First-principles data

| Crystal | System | Functional | Remark | Total spin population on the Cd atoms [electrons] | Total spin population on the Ga atoms [electrons] | Total spin population on the N atoms [electrons] |
|---|---|---|---|---|---|---|
| hexagonal gallium nitride | (Cd(Ga) + Ga(i)) complex, charge +1, spin 1/2, about Cs symmetry | PBEsol on HSE06 geometries | this charge is never the stable one | 0.02 | 0.39 | 0.59 |